## gas-phase proton-transfer reaction MoI<sub>4</sub> + H<sub>2</sub>O<sub>2</sub> → Mo(OOH)I<sub>3</sub> + HI
ωB97X-D3(BJ) results
Mo-I distance (reacting bond in the first reactant): 2.53 Å
Mo-I Mayer bond order (reacting bond in the first reactant): 1.28
Hirshfeld charge on the Mo in the first reactant: 0.34 e
H-O distance (reacting bond in the second reactant): 0.97 Å
H-O Mayer bond order (reacting bond in the second reactant): 0.98